Simulation summary

When the (11-20) surface of Ta3WC3 (R3m) (6.1 Å film) is calculated with hybrid DFT (HSE06) (remark: doubtful: it includes the strain energy of another functional's geometry), the surface energy per unit area is 3.52 J m-2.
We ran mBEEF on a (100)-oriented Nb<sub>2</sub>HfN surface (P4/nmm, No. 129) (4.9 Å film) (remark: doubtful: it includes the strain energy of another functional's geometry) and found that its surface energy per unit area is 2.25 J m-2.